Crystal & Case & Theory & Remark & Result \\
\hline
aluminum nitride (AlN) & phosphorus incorporated on the aluminum sublattice, 1E20 defects/cm3 of charge -2, P relaxes away from the ideal site, no phonon scattering by carriers, direction-averaged & PBEsol (partly with r2SCAN force constants) + T-matrix and Boltzmann transport & the same calculation in r2SCAN missed its lab check on dopants that give free carriers; the defect's scattering is probably a little low & LTC at 300 K with a 20 nm boundary MFP 23.5 W m-1 K-1; LTC at 300 K with a 100 nm boundary MFP 41.7 W m-1 K-1; LTC at 300 K with a 1000 nm boundary MFP 58.4 W m-1 K-1 \\
oxygen interstitial (O_i) in amorphous In-Ga oxide with In:Ga = 1:1 & charge -2, as an oxide ion, with O bonded to Ga at 1.98 Å, Ga at 2.00 Å, In at 2.08 Å & r2SCAN & a learned potential made the glass & largest harmonic vibrational wavenumber with only the defect atoms free to move 561 cm-1; Bader charge of that O -1.30 e \\
aqueous cleavage of the Si-O bond of Si(CH2Cl)(OH)2-OSiH3 (a cluster model of a low-k film or a silane's monolayer) by H3PO4 & explicit solvation by 3 further H2O, 1 mol dm⁻³ etchant, by an associative mechanism & PBE0-D3(BJ)/SMD//B3LYP-D4 & this method missed its lab check & Gibbs free energy of the reactant complex relative to the separated reactants at 25 °C 12.3 kJ mol⁻¹; ΔG of TS1 for Si-O bond formation at 25 °C with respect to the separate reactants 55.8 kJ mol⁻¹; Gibbs energy of the addition intermediate at 25 °C measured from the isolated reactants 48.5 kJ mol⁻¹; G$_{rel}$ of transition state 2 (H transfer and Si–O bond rupture, 25 °C, zero at the isolated reactants) 71.8 kJ mol⁻¹; Gibbs free energy of the product complex relative to the separated reactants at 25 °C 19.1 kJ mol⁻¹ \\
porous low-k organosilicate glass (SiCOH) with two methyl groups per three Si atoms (simulated as Si$_{27}$C$_{18}$O$_{45}$H$_{54}$) & reaction Si-CH3 + HF → Si-F + CH4 of one molecule with one Si-CH3 bond, at one 1.84 Å bond picked for a low transition state, with the attacked Si bonded to O at 1.62, O at 1.62, O at 1.63 and C at 1.84 Å, and the leaving C to H at 1.09, H at 1.09, H at 1.10 and Si at 1.84 Å at angles of 110°, 111° and 111° to the bond, in the product & r2SCAN+rVV10 & the glass is a bond-switching model & Bader charge on Si at the site of attack 3.28 e; q$_{Bader}$(F of the molecule) -0.85 e \\